According to LC-ωPBE + transition-state theory with a kT/h prefactor, a three-Ga-backed N dangling-bond trap near SiO2 on polar-face GaN (0.8 Å into the GaN from interface 2, the N face, (000-1), of GaN against SiO2, total charge 0, reaction: N• + H2 → N-H + H) (remark: one path at one site in one model; not checked against measurements) has a log10 of the backward rate constant in s⁻¹, including ZPE correction, at 125 °C of 1.5 and a log10 of the backward rate constant in s⁻¹, including ZPE correction, at 400 °C of 6.4.
At the HSE level, interstitial O in amorphous In-Ga-Zn-O with an In:Ga:Zn atomic ratio of 1:3:6 (at a site where it rests at charge 0 as a peroxide ion, with O bonded to Zn at 1.92 Å, Zn at 1.95 Å, Zn at 2.24 Å, and O bonded to Zn at 1.98 Å, Zn at 2.10 Å) (remark: a learned potential made the glass; not checked against measurements, and a related check on crystals missed; a single hole may be bound too weakly; one site in one model; includes a lasting rearrangement of the glass) shows an effective correlation energy U_eff of -0.92 eV.
At the DD-PBE0 on HSE06 geometries level, an O–O defect pair (O_i–O_i) in monoclinic Ga2O3 (charge -1, spin 1/2, about Ci symmetry, nucleus: Ga with 6 O at 1.92 to 2.08 Å, 4.4 Å from the atom with the most spin, mean of 2 alike) (remark: this charge is never the stable one) shows a ⁶⁹Ga nuclear quadrupole coupling eQV_zz/h of 10.9 MHz and an integrated spin magnetization in the atom's Voronoi volume of 0.001 electrons.
At the optB88-vdW//rev-vdW-DF2 level, the reaction CHCHCHC* → CHCHC* + CH* on Al-terminated θ-CuAl2(001) (remark: not checked against measurements) shows a ΔrE for separately adsorbed species of -0.47 eV.
According to PBEsol + dilute-defect thermodynamics, a Si vacancy (V_Si) in W5Si3 (I4/mcm) (the 4a Si site) (remark: not checked against measurements) has an effective energy of formation of the defect at low temperature, stoichiometric crystal of 0.93 eV.
According to ωB97X-D3(BJ), gaseous WOCl4(SMe2)⁻ (doublet, anion of: tetrachloro(dimethyl sulfide)oxotungsten) has a Hirshfeld atomic charge of W of 0.44 e, a Hirshfeld atomic charge of O of -0.31 e, a minimum Hirshfeld charge on a single Cl atom of -0.30 e, a maximum Hirshfeld atomic charge q_max(Cl) of -0.28 e, a Hirshfeld charge on the dimethyl sulfide ligand of 0.01 e and a Hirshfeld spin on W of 0.81.
According to r2SCAN+rVV10, an unsupported 8-cation-layer HfO2 (-101) slab cleaved from the monoclinic P21/c phase (at +3% biaxial strain, bare) (remark: this method missed its lab check) has a percentage change from bulk in the separation of cation layers 1 and 2 (labelled from the surface inwards, mean of upper and lower faces) of -13.3 %, a percentage change from bulk in the separation of cation layers 2 and 3 (labelled from the surface inwards, mean of upper and lower faces) of -5.5 %, a percentage change from bulk in the separation of cation layers 3 and 4 (labelled from the surface inwards, mean of upper and lower faces) of 1.5 % and a percentage change from bulk in the separation of cation layers 4 and 5 (labelled from the surface inwards, mean of upper and lower faces) of -4.7 %.
At the r2SCAN-D4//ωB97X-D3(BJ) level, gaseous RuF2(CO)2 (name: dicarbonyldifluororuthenium) (remark: a ground state's spin is unsure) shows a singlet–triplet electronic energy gap (ET − ES) of 0.61 eV.